Simulation summary

Formula & Space group & System & Functional & Remark & Result \\
\hline
2×1-reconstructed Si(100) slab with both atoms of every dimer singly H-terminated & - & C atom (in C4H12N2Sb; bonded to 3 H and N; one of 4 alike) of the adsorbed product of the step Si-H* + Sb(NMe2)3 → Si-Sb(NMe2)2* + HNMe2, surface coverage 0.85 nm⁻² & HSE06 ΔSCF on r2SCAN+rVV10 geometries & its lab check passed, but had no case like this; the product may have lower forms; less sure, as electrons probably drifted into a level that the hole pulls down & BE(C 1s) relative to E$_{vac}$ of the surface prior to adsorption (single-line experimental calibration) 289.95 eV \\
dissociation of adsorbed BH$_{3}$ to adsorbed BH$_{2}$ and H on Ir(111) with 1.9 preadsorbed acetylacetonate ligands per nm² & - & 1.61 nm² cell, acac: acetylacetonate & r2SCAN+rVV10//rev-vdW-DF2 & the same calculation in rev-vdW-DF2 missed its lab check on clean surfaces' barriers; the saddle is mainly another motion than the bond's breaking; the clean surface's cell may differ in width; the clean surface's value is doubtful; further bonds break past the saddle & difference in gas-referenced transition-state energy between the covered and clean surfaces (covered − clean) 0.20 eV \\
reaction HCOOH* → CHOH* + O* on Ru(10$\bar{1}$5) precovered with 1.2 DMBD per nm² & - & 1.69 nm² cell, dmbd: 2,3-dimethylbutadiene & harmonic transition-state theory on rev-vdW-DF2 & this method missed its lab check on clean surfaces' barriers; an adsorbed state may be short-lived & log10 of the forward rate constant in s⁻¹ at 200 °C 5.5; log10 of the forward rate constant in s⁻¹ at 300 °C 6.8; log10 of the forward rate constant in s⁻¹ at 400 °C 7.7 \\
MoTe$_{2}$ (2H polytype, P63/mmc) containing 2.6×10²⁰ Br atoms per cm³ on 1% of its Te lattice sites & - & bulk layered crystal, periodic array of neutral dopants, at the undoped r2SCAN+rVV10 lattice, a competing form, site symmetry 3m & r2SCAN+rVV10 & not checked against measurements & energy relative to the preferred form with site symmetry m 0.04 eV; mean bond distance between the bromine atom and its first neighbours 2.621 Å; Br off-center displacement 0.13 Å \\
Cu on the Al site at the coincidence interface between RuAl(110) and Ta-terminated TaN(0001) in the WC structure & - & areal solute density 1/1.51 nm⁻², commensurate 6:10 surface cells, θ = 24.7°, ε(TaN) = 1.6%, -0.5% & DFT-PBEsol & not checked against measurements; an idealized interface, with no sites tried inside the TaN & energy of the solute at its most stable segregation site minus that on a substitutional site in bulk RuAl -0.46 eV \\
a-InZnO (In:Zn = 1:3) & - & O atom (bonded to 1 In and 3 Zn; 3.84 Å from the defect) (the higher in coupling of 2 such) at an O vacancy (charge +2; the missing O was bonded to 4 Zn; nearest metals Zn at 2.2 Å, Zn at 2.4 Å, Zn at 2.5 Å, Zn at 2.8 Å and Zn at 3.5 Å) & LAK on r2SCAN geometries & such values missed their lab check; a learned potential made the glass; the sign means little, as η is near 1 & NQCC C_Q for ¹⁷O -2.24 MHz \\
Sn on one Si site 2.7 Å below the Si-terminated hexagonal MoSi$_{2}$(10$\bar{1}$1) surface & - & - & RPBE on rescaled rev-vdW-DF2 geometries & the same calculation in rev-vdW-DF2 missed its lab check on pure metals & substitutional defect formation energy with chemical potentials from solid α-Sn and solid Si 1.98 eV; impurity segregation energy, E(this site) − E(same site type 4.5 Å deep) -0.18 eV \\
TaSi2 & P6222 & free-standing 1.31 nm thick (0001) film, 6 atomic layers, 300 K, current along [11-20] & RPBE on rescaled r2SCAN geometries & not checked against measurements & ballistic conductance per unit width 9.97 G₀/nm; ballistic electrical conductance divided by cross-section area 0.583 ×10¹⁵ S/m²; conductance per unit cross section relative to bulk in the ballistic limit 1.58; σ/σ$_{bulk}$ (same constant τ) 1.25 \\
monoclinic HfO2(001) on amorphous SiO2 & - & O vacancy with 2 Al in place of 2 Hf beside it (charge -2; 1.3 Å into the monoclinic HfO2 from the interface; nearest its centre are Al at 1.2 Å, Al at 1.6 Å and O at 2.4 Å) in a stack & PBEsol on HSE06 geometries & atoms' shifts narrowly missed their lab check; one small model of the interface; includes a wider rearrangement of the stack & defect-induced chemical shift of the oxygen 1s binding energy (initial state, one atom, lower-valued of 2 environments at 2.4 Å from the defect centre) -0.77 eV; initial-state O 1s BE shift due to the defect for the atom with the higher of 2 distinct values 2.4 Å from its center -0.70 eV; initial-state O 1s binding energy shift due to the defect, for a single atom 2.5 Å from the defect centre -0.45 eV; defect-induced chemical shift of the oxygen 1s binding energy (initial state, one atom, lower-valued of 2 environments at 2.6 Å from the defect centre) -0.74 eV; initial-state O 1s BE shift due to the defect for the atom with the higher of 2 distinct values 2.6 Å from its center -0.43 eV; initial-state O 1s binding energy shift due to the defect, for a single atom 2.8 Å from the defect centre -0.76 eV \\
the Σ3 (111)[1-10] symmetric tilt grain boundary in fluorite CoSi2 & - & pulled along its normal at 0 K with the lateral lattice held, 30-site bicrystal 3.8 Å across at its narrowest with boundaries 15 Å apart, 450 eV cutoff, strain counted from the clean bicrystal's length, tension positive & DFT-r2SCAN & a lower structure of the boundary may exist; the cell has a further fault beside this boundary & σ$_{n}$ at ε = 0% 0.1 GPa; σ$_{n}$ at ε = 3% 10.0 GPa; σ$_{n}$ at ε = 6% 18.0 GPa; σ$_{n}$ at ε = 9% 24.0 GPa; σ$_{n}$ at ε = 12% 27.8 GPa; σ$_{n}$ at ε = 13.5% 28.7 GPa \\
hydroxylated m-ZrO$_{2}$($\bar{1}$11) slab with 4.5 bridge-bonded OH per nm² of surface & - & surface Zr atom (bonded to 6 O; 1.3 Å below the adsorbate-free surface's top heavy atom) beside intact adsorbed AlMe2Cl, surface coverage 0.75 nm⁻² & r2SCAN on r2SCAN+rVV10 geometries & partly dissociated, with a bond stretched by over 18%; a bond of the surface opens & initial-state Bader charge of Zr (no core hole) 2.65 e; Bader charge of Zr with the core hole (hole charge included) 2.67 e \\
amorphous 10:1:1 indium-gallium-zinc oxide & - & O atom (bonded to 4 In; to 3 In without the defect; 2.98 Å from the defect) at an O vacancy holding two H (charge +2; as one H on metal and a hydroxyl; the missing O was bonded to 2 In and 1 Ga; nearest metals Ga at 1.8 Å, In at 2.0 Å, In at 2.3 Å, In at 3.2 Å and In at 3.5 Å) & DFT-r2SCAN & not checked against measurements; a learned potential made the glass; without the cell's charged background, about 0.2 eV higher per unit of positive charge; with the core hole its sign may differ & initial-state ΔBE(O 1s) vs. the O mean in the defect-free film 0.20 eV; initial-state oxygen 1s core-electron binding energy minus that of the same atom without the defect 0.54 eV \\
interstitial O in amorphous InGaZnO4 & - & at a site where it rests at charge 0 as a peroxide ion, with O bonded to Ga at 1.94 Å, Ga at 2.32 Å, and O bonded to Ga at 1.89 Å, Zn at 2.27 Å, Zn at 2.36 Å, Fermi level at the conduction band minimum, against ½O2 & DD-PBE0 & a learned potential made the glass; not checked against measurements, and a related check on crystals missed; a single hole may be bound too weakly; one site in one model & ΔE$_{f}$ (charge -1) 0.16 eV \\
cubic diamond (C) & - & Ni$_{C}$ defect, charge +1, spin 1/2, about C2v symmetry, nucleus: Ni with 4 C at 1.75 to 1.78 Å, part of the defect and with the most spin & r2SCAN on HSE06 geometries & transition-metal guests' couplings missed their lab check; much of the isotropic part may be the PAW potential's error; the orbital term is left out, and may be large & Fermi contact term for ⁶¹Ni 12.8 MHz \\
β-Si3N4(0001) with 6.0 NH2 and 6.0 NH per nm² & - & etch step (*N)2(*NH)SiH + HF(g) → (*N)2SiHF···*NH2 (HF adding across the Si-N back bond (to *NH)), 1.50 nm² cell & transition-state theory on rev-vdW-DF2//r2SCAN+rVV10 & r2SCAN+rVV10 missed its lab check on barriers; a higher saddle may lie on the way & base-10 logarithm of the first-order rate constant in s⁻¹ for reaction of the adsorbed reactant at 25 °C -7.6; base-10 logarithm of the first-order rate constant in s⁻¹ for reaction of the adsorbed reactant at 250 °C 1.2 \\
Pca2₁ ZrO$_{2}$ with 6.25% Ca on cation sites, compensated by vacancies on 3.12% of O sites & - & Zr$_{30}$Ca$_{2}$O$_{62}$ SQS supercell, one configuration, matched to the polar phase's (111) plane at 0% biaxial strain, own lowest-energy orientation & DFT-r2SCAN & not checked against measurements; the best-oriented polar phase is strongly distorted & min(a$_{pc}$, b$_{pc}$, c$_{pc}$) 5.106 Å; median of the three pseudocubic lattice parameters 5.159 Å; longest edge of the pseudocubic cell 5.235 Å \\
ferroelectric orthorhombic HfO$_{2}$ & - & H$_{i}$–Al$_{Hf}$ pair, charge -1, spin 1/2, about C1 symmetry, nucleus: Hf with 7 O at 2.05 to 2.44 Å, with the most spin & DFT-HSE06 & hardly checked against measurements for such a metal; this charge is never the stable one; the electron may be partly the host's own; the orbital term is left out, and may be large; the isotropic part lacks core polarization & ¹⁷⁷Hf Fermi contact hyperfine interaction -4.55 MHz; dipolar ¹⁷⁷Hf hyperfine coupling constant T (A∥ = a$_{iso}$ + 2T) 6.37 MHz \\
iPrOH adsorbed on hydroxylated β-Ga2O3(010), with 5.8 terminal OH and 5.8 bridging OH per nm² & - & molecular adsorption, coverage 0.73 nm⁻² & rev-vdW-DF2//r2SCAN+rVV10 & not checked against measurements & adsorption energy, negative when adsorption is favourable -0.95 eV \\
4H-SiC(11$\bar{2}$0) with 22.4 O per nm² adsorbed onto the initially bare surface & - & reaction 1/2 O2(g) → O(surface), lateral cell area of 1.07 nm² & rev-vdW-DF2//r2SCAN+rVV10 & r2SCAN+rVV10 missed its lab check on metals; a lower structure may exist; a rebuilt layer, which a real surface needn't reach & mean energy change of the reaction on going from zero to this coverage -3.51 eV; mean differential reaction energy over the coverage step from 14.9 per nm² to this coverage -2.83 eV \\
rutile GeO2 & P42/mnm & Al on Ge's site next to interstitial H, charge 0, C1 symmetry, local vibrational mode: the highest of 4, mainly a stretch of O-H & HSE06 at r2SCAN's lattice & - & wave number within the harmonic approximation 3479 cm-1 \\
bare GaN(10$\bar{1}$0) & - & band of the antisymmetric Ga-N stretch of N bonded to three Ga and Hf (mixed with the symmetric Hf-N stretch of N bonded to three Ga and Hf; the highest in wavenumber of 3 such; one mode per cell) at the reacting site after the step HfCl4 → HfCl3* + Cl*, lateral cell size 1.0 nm² & rev-vdW-DF2 & not checked against measurements; the product may have lower forms & IR intensity per cell with the field normal to the surface 26 km/mol \\
amorphous 3:1:2 indium-gallium-zinc oxide & - & O atom (bonded to 1 In, 1 Ga and 1 Zn; 3.25 Å from the defect) at an O vacancy (charge 0; the missing O was bonded to 3 In and 1 Ga; nearest metals In at 1.9 Å, In at 2.1 Å, In at 2.3 Å, Ga at 2.9 Å and Zn at 3.3 Å) & HSE06 on r2SCAN geometries & such values missed their lab check; a learned potential made the glass & NQCC C_Q for ¹⁷O 5.17 MHz \\
gas-phase abstraction Hf(N(CH3)2)3Cp + CH3 → Hf(CH3NCH2)(N(CH3)2)2Cp + CH4 & - & - & PW6B95-D3(BJ)//ωB97X-D3(BJ) & the same calculation in ωB97M-V missed its lab check on transition metals' reaction enthalpies & ΔH of reaction at 298 K -80.5 kJ mol⁻¹ \\
amorphous 2:1:1 indium-gallium-zinc oxide & - & O atom (bonded to 2 In, 1 Ga and 1 Zn; 3.38 Å from the defect) at an O vacancy with one H 2.6 Å away (charge -1; as H on metal; the missing O was bonded to 1 In, 1 Ga and 2 Zn; the metals nearest to the vacant site are Ga at 1.6 Å, In at 1.7 Å, Zn at 2.2 Å, Zn at 2.3 Å and Zn at 3.6 Å) & HSE06 on r2SCAN geometries & such values missed their lab check; a learned potential made the glass; metals trap two of the electrons, and in HSE06 such forms are almost never as stable as charge +1 & NQCC C_Q for ¹⁷O -1.77 MHz \\
a-GaZnO (Ga:Zn = 5:1) & - & O atom (bonded to 1 Ga and 3 Zn; 3.82 Å from the defect) at an O vacancy (charge 0; the missing O was bonded to 1 Ga and 2 Zn; nearest metals Ga at 1.5 Å, Zn at 1.6 Å, Zn at 2.5 Å, Ga at 3.2 Å and Ga at 3.5 Å) & DFT-r2SCAN & such values missed their lab check; a learned potential made the glass & NQCC C_Q for ¹⁷O 2.58 MHz; η$_{Q}$ 0.74 \\
2D GeSe (monolayer, SnS prototype) & - & at +1% biaxial strain, in a form that is relaxed from a start with the two planes slid opposite ways, and the metals close together between the chalcogens, on the polar form's lattice & DFT-r2SCAN & not checked against measurements & total energy with respect to the polar structure -31.03 meV per 4-atom cell \\
Pd replacing one Ni atom at a depth of 0.7 Å in Ni-terminated δ-Ni$_{2}$Si(100) & - & axes chosen so that b < a < c & RPBE on rescaled rev-vdW-DF2 geometries & the same calculation in rev-vdW-DF2 missed its lab check on pure metals & impurity segregation energy, E(this site) − E(same site type 3.8 Å deep) -0.52 eV \\
the reaction Mo(CH2CHCH2)Cp(CO)2* + O* → Mo(cyclo[CCHCHCHCH])(CH2CHCH2)(CO)2* + OH* on Mo(111) & - & - & optB88-vdW//rev-vdW-DF2 & the same calculation in rev-vdW-DF2 missed its lab check & activation barrier from reactants adsorbed at infinite separation 0.77 eV \\
Ge(111) with a monolayer of H (one on each outermost Ge atom) & - & etch step (*Ge)SiH3 + HF(g) + H2O(g) → *GeH + H2O(g) + SiH3F(g) (HF breaking the last Si-Ge back bond, with H2O as the proton's relay), periodic slab with a lateral area of 1.25 nm² & HSE06-D3(BJ)//r2SCAN+rVV10 with a ωB97M-V cluster correction & r2SCAN+rVV10 missed its lab check on barriers & activation barrier relative to the adsorbed reactants 1.10 eV; E$_{TS}$ (relative to separated reactants) 0.45 eV; backward barrier from the surface-bound products 1.73 eV \\
gas-phase DEA channel CHF$_{2}$CF$_{2}$CHF$_{2}$ + e⁻ → CHF$_{2}$CF$_{2}$CHF⁻ (as loosely bound fragments) + F & - & parent molecule: 1,1,2,2,3,3-hexafluoropropane & CCSD(T)//ωB97X-D3(BJ) & not checked against measurements & thermochemical threshold E$_{th}$(0 K) 2.41 eV \\
amorphous In-Zn oxide (In:Zn = 1:1) & - & O atom (bonded to 3 In and 2 Zn; 3.52 Å from the defect) at interstitial H (charge +1; as a hydroxyl; nearest metals Zn at 2.5 Å, Zn at 2.5 Å, Zn at 2.5 Å, In at 2.7 Å and In at 2.8 Å) & LAK on r2SCAN geometries & such values missed their lab check; a learned potential made the glass; includes a lasting rearrangement of the glass & NQCC C_Q for ¹⁷O 1.06 MHz \\
single Cu adatom at a close-packed step on vicinal Nb(110) & - & - & transition-state theory on RPBE with PBEsol's prefactor & the same calculation in r2SCAN+rVV10 missed its lab check on barriers; the slab's magnetism may be an artefact & hopping rate per path along the step edge, at its foot, at 25 °C 3e+07 s⁻¹; hopping rate per path along the step edge, at its foot, at 100 °C 2.9e+08 s⁻¹; hopping rate per path along the step edge, at its foot, at 250 °C 3.9e+09 s⁻¹; hopping rate per path along the step edge, at its foot, at 400 °C 1.6e+10 s⁻¹ \\